Simulation summary

According to GGA-PBEsol, Al substituting for Si at the (103)[010] symmetric tilt grain boundary in C11b MoSi2 (one solute atom per 0.99 nm²) (remark: not checked against measurements) has an impurity segregation energy at the most favourable site with respect to a substitutional lattice site in bulk MoSi2 (negative = exothermic) of -0.40 eV.
At the r2SCAN+rVV10 level, GaMe3 adsorbed on hydroxylated monoclinic ZrO2(001), with 7.5 bridging OH per nm² (molecular adsorption, coverage 0.93 nm⁻²) shows a deformation energy of the substrate of 0.24 eV, a molecular deformation energy on adsorption of 0.36 eV, an interaction energy of the deformed adsorbate and surface of -1.74 eV and a nonlocal vdW term of the adsorption energy of -0.42 eV.
At the r²SCAN level, nitrogen interstitial migration in hexagonal VSi2 (vanadium disilicide) (space group P6222, no. 180) (highest saddle point along the three-dimensional migration path, N adjacent to 3 Si and 1 V) shows an energy ħω of the lower of the two N modes transverse to the diffusion path (frozen lattice) of 59 meV and an energy ħω of the higher of the two N modes transverse to the diffusion path (frozen lattice) of 94 meV.
At the HSE06-D3(BJ)//r2SCAN+rVV10 level, a neutral In atom on Si's site in hydrogen-terminated Si(001)-2×1 surface with an in-plane strain of −3.0% (periodic cell with a 2.22 nm² cross section) (remark: its electronic state is in doubt; its k-points omit Γ, so the gap may be too wide) shows a calculated gap of the thin slab with its surface states (with In in the third atomic layer (between the dimer rows)) of 0.46 eV, a highest occupied level of the slab (with In in the third atomic layer (between the dimer rows), relative to vacuum) of -5.08 eV, a lowest unoccupied level of the slab (with In in the third atomic layer (between the dimer rows), relative to vacuum) of -4.63 eV, a calculated gap of the thin slab with its surface states (with In in the third atomic layer (under a dimer row)) of 0.47 eV, a highest occupied level of the slab (with In in the third atomic layer (under a dimer row), relative to vacuum) of -5.14 eV and a lowest unoccupied level of the slab (with In in the third atomic layer (under a dimer row), relative to vacuum) of -4.67 eV.
At the rev-vdW-DF2 level, the reaction MoHCp(CO)3* → MoHCp(CO)2* + CO* on Mo(110) precovered with 11.4 H per nm² (simulation cell of 1.75 nm² in the surface plane) (remark: the saddle has no imaginary mode on a rigid slab; DFT didn't follow the whole path; the saddle is mainly another motion than the bond's breaking) shows a d(Mo–C) at the transition state for the bond being cleaved of 2.65 angstrom, a q_ads(TS), net Bader charge of -2.71 e and a ΔE_ZPE‡ for the forward reaction of -0.01 eV.
At the harmonic transition-state theory on rev-vdW-DF2 level, the reaction iPr-dad* → CH3CH(CH3)NCHCHNC(CH3)CH3* + H* on Ni(111) (iPr-dad: 1,4-diisopropyl-1,4-diazabutadiene) (remark: this method missed its lab check on barriers) shows a log10 of the forward rate constant in s⁻¹ at 200 °C of 6.7, a log10 of the forward rate constant in s⁻¹ at 300 °C of 7.8, a log10 of the forward rate constant in s⁻¹ at 400 °C of 8.5, a lg(k_rev/s⁻¹) at 300 °C, site-normalised, unit coverages of 4.4 and a log10 of the probability of reaction per surface impingement from the gas at 300 °C of 0.0.
According to HSE06-D3(BJ)//r2SCAN+rVV10 with a ωB97M-V cluster correction, the etch step (*O)3SiCl + HF(g) + NH3(g) → (*O)2SiClF + *OH + NH3(g) (HF breaking the Si-O back bond, with NH3 as the proton's relay) on SiO2(101) (α-cristobalite, 4.9 Cl/nm²) (periodic slab with a lateral area of 1.63 nm²) (remark: not checked against measurements; a better way to the gas may need less) has an energy required to desorb the volatile reaction product of 0.59 eV.
According to r2SCAN+rVV10, the reaction C=C + HBr → C(Br)-CH of one molecule with one C=C bond in a-C:H network whose H atomic fraction is 36% (represented by C96H54) (at one 1.35 Å bond picked for a low transition state, with the attacked C bonded to 1 H and 2 C, and the double bond's other C to 1 H and 2 C at angles of 118° and 125° to the bond) (remark: the glass is a bond-switching model; the molecule is no longer intact at the start) has a ZPE(pre-reaction complex) − ZPE(free molecule) − ZPE(empty glass) of 0.15 eV.
At the r²SCAN level, argon interstitial migration in cubic RuSi (ruthenium monosilicide) (space group Pm-3m, no. 221) (stable configuration: substitutional Ar plus the Si it ejects, evaluated at the highest-energy saddle for three-dimensional diffusion, 2 Si and 4 Ru around Ar, host Si shifted out of lattice positions) shows a nearest Ar–Si separation of 2.20 angstrom, a nearest Ar–Ru separation of 2.44 angstrom, an off-centre distance of argon from the closest ideal silicon site (vacated) of 1.13 angstrom and an Ar jump distance of 1.03 angstrom.
According to r2SCAN+rVV10, an isolated Co atom adsorbed on the bare (10-10) facet of wurtzite ZnO (without surface reaction) (remark: this method missed its lab check) has an E_b = E_slab + E_atom − E_slab+atom of 2.48 eV.
At the rev-vdW-DF2 level, the reaction Ir(C2H4)2(acac)* → Ir(CH3C(O)CC(CH3)O)(C2H4)2* + H* on Ir(211) precovered with 2.2 B per nm² (1.82 nm² cell, acac: acetylacetonate) (remark: this method missed its lab check on clean surfaces' barriers) shows an E_a,app (from the gas-phase reactant) of -2.60 eV and a coverage-induced shift of the transition-state energy from its clean-surface value, both relative to the gas phase of -0.24 eV.
According to DD-RSH-CAM, the point defect C_{Se} in α-germanium selenide (remark: may be too deep) has an E(-1/-2) - E_VBM of 0.42 eV.
According to r2SCAN+rVV10, a C atom (in C2H5; bonded to 3 H and C) of the adsorbed product of the step AlEt3 → AlEt2* + Et* on bare TiN(100) (coverage 0.86 per nm²) (remark: the product may have lower forms) has a minimum C–H bond length of 1.09 angstrom, a longest C–H bond length of 1.11 angstrom, an internuclear distance of the carbon-carbon bond of 1.52 angstrom and a vertical offset Δz from the highest non-H atom of the pre-adsorption surface of 2.8 angstrom.
At the HSE06 ΔSCF on r2SCAN+rVV10 geometries level, a C atom (bonded to 3 H and C) of intact adsorbed EtSH on (0001) surface of AlN with three fluorine atoms for every four outermost aluminum atoms (areal coverage of 1.00 per square nanometer) (remark: its lab check passed, but had no case like this; the slab has an unscreened polarization field; the slab's own field lowers the top's lines by roughly 0.55 eV against the substrate's; a bond of the surface opens) shows a C 1s binding energy (referenced to the vacuum level of the adsorbate-free surface, calibrated to one measured line) of 291.50 eV.
At the r2SCAN-D4/SMD//B3LYP-D4 with 12 explicit outer waters level, ligand exchange in water ([Ru(H2PO4)2(H2O)4]⁺ + H2PO4⁻ ⇄ [Ru(H2PO4)3(H2O)3] + H2O) (ligand, in any protonation state: phosphate) (remark: the same calculation in ωB97M-V/SMD missed its lab check; the method's mean absolute error on like measurements is 2.9 log units) shows a log₁₀ K_bind (25 °C) of -2.4.
At the HSE06 on r2SCAN geometries level, an O atom (bonded to 2 In, 1 Ga and 1 Zn at 1.91 to 2.20 Å) in a-In–Ga–Zn–O with cation ratio In:Ga:Zn = 1:2:1 (undefected host, quenched structure no. 7) (remark: such values missed their lab check; a learned potential made the glass) shows a ¹⁷O QCC (C_Q) of -2.54 MHz.
According to LC-ωPBE-D3(BJ)/SMD//B3LYP-D4, the aqueous cleavage of the Si-H bond of SiH-H on an edge of a ten-atom cage cut from silicon and capped with H, as on a (100) face (a cluster model of silicon) by water (helped by NH3) (3 further explicit waters, etchant at 1 mol/L, associative path) (remark: this method missed its lab check; the change with temperature is unreliable) has a log10(k_Eyring/s⁻¹) per bond at 80 °C with 1 mol/L etchant of -2.2.
At the r²SCAN level, the recoil ejection of O from the surface of chlorinated monoclinic HfO2(-111), with 2.3 terminal Cl and 6.9 bridging Cl per nm² (kick along the outward normal to the O atom, which has 4 O-Hf bonds to the surface and lies 3.14 Å below the highest atom, 1.31 nm² cell at 0 K) (remark: not checked against measurements) shows a ΔE for removal of neutral O to infinity (all atoms frozen) of 9.54 eV.
At the PBEsol on rescaled r2SCAN geometries level, a free-standing (0001) slab, 0.66 nm thick, of hexagonal TaSi2 (tantalum disilicide) (space group P6222, no. 180) (3-atomic-layer-thick film) (remark: not checked against measurements) shows an E − E_bulk per atom at 0 K of 0.709 eV atom⁻¹ and an excess energy per unit nominal surface area at 0 K of 2.59 J/m².
At the HISS level, Al on Si's site near the interface of SiO2 on the polar faces of Al0.25Ga0.75N (3.8 Å into the amorphous SiO2 from interface 2, the N face, (000-1), of Al0.25Ga0.75N against SiO2, at a site bonded to 4 O) (remark: one site in one model; shallow levels aren't counted) shows a stable defect charge at E_F − E_V = 0, with E_V that of Al0.25Ga0.75N of 0.00 e and a q(E_F = E_CBM), Al0.25Ga0.75N of -1 e.
At the rev-vdW-DF2 level, *SiHF → *SiF + *H over Pt(111) (remark: not checked against measurements) shows a ΔE of reaction with adsorbates at infinite separation of -0.89 eV.
At the HSE06 ΔSCF level, an added O atom (bonded to 2 Si at 1.64 to 1.68 Å with an angle of 147°; at the interface) at a Si dangling bond (backed by three Si, a model of the Pb1 centre) with added O (charge +1; 0.5 Å into the Si from the interface) in a stack of Si4O5N2 film on the Si(001) substrate (remark: atoms' shifts narrowly missed their lab check; one small model of the interface) shows an O 1s BE shift (reference: mean peak position inside the amorphous Si4O5N2, defect absent) of -0.49 eV.
At the r²SCAN level, the H_{i}-Mg_{In} associate in InP (indium phosphide) (charge 0, C3v symmetry, local vibrational mode: the 7th highest of 8, in a phonon gap) (remark: the cell may be too small) shows a squared amplitude of the normalized mass-weighted eigenvector on a P atom 1.41 Å from the defect H of 0.71, a fractional contribution of the defect's magnesium atom to the kinetic energy of the mode of 0.15, a mode KE fraction on one nearby In of 0.04 and a fractional contribution of the defect's hydrogen atom to the kinetic energy of the mode of 0.02.
At the HSE06 on r2SCAN geometries level, heavily doped InAs (F-43m) with 3.12% substitution of As by N ([N] = 5.6×10²⁰ cm⁻³) (periodic dopant array, charge state q = 0, cell fixed to the undoped r2SCAN+rVV10 lattice, no SOC) (remark: not checked against measurements) shows a doping-induced valence band edge shift (aligned at the host cores) of -0.029 eV, a spectral weight P_Km(k) of the valence band edge state of 96 %, a N contribution to the valence band maximum of 1.3 %, a doping-induced conduction band edge shift (aligned at the host cores) of -0.304 eV, a spectral weight P_Km(k) of the conduction band edge state of 86 % and a percentage contribution of nitrogen to the conduction band minimum (CBM) of 2.8 %.